Computed values

When Al5P3As2 in R3m is calculated with PBE, the mean atomic volume is 22.2 Å³ per atom. We ran PET-OMat-S+D3(BJ) (machine-learned potential) on TaNb2VO10 in Pm, No. 6 (-2.4% axial strain in the [010] direction) and found that its mean atomic volume is 13.7 Å³ per atom.